First-principles data

Task: estimate the r²SCAN result for a nearest-neighbor N(i)–H(i) pair in monoclinic HfO2 (spin magnetic moments of 0 and 1 μB in charge states 0 and -1, respectively) (remark: one charge is never the lowest (negative U); from an extrapolated curve; such barriers missed their lab check, and real ones can be far lower).
Answer: classical capture barrier from the configuration-coordinate curves (electron capture at charge 0) 0.23 eV and Marcus capture barrier (electron capture at charge 0) 0.11 eV